Simulation summary

Formula; Symmetry; Case; Method; Result
Y4Ni3Ir; No. 25; (0 0 1) surface plane, spin polarisation off; DFT-r2SCAN; surface energy 0.95 J/m^2
NaCa8SmTi10Si10O50; P1; -; DFT-r2SCAN; heat of formation -3.30 eV atom⁻¹